| Compound | Space group | System | Method | Result |
|---|---|---|---|---|
| NbP₂Ta | P3m1 | - | vdW-DF-C09 | average Fermi velocity 2.177 10⁵ m/s |
| TaSiC2 | P63mc | P3m1 order with 50% unlike pairs | PBE | electronic DOS in a window of about ±0.4 eV centered on the Fermi energy 0.343 states/eV per atom; configurational energy relative to the ordered P3m1 structure containing 25% unlike pairs 89.00 meV per atom |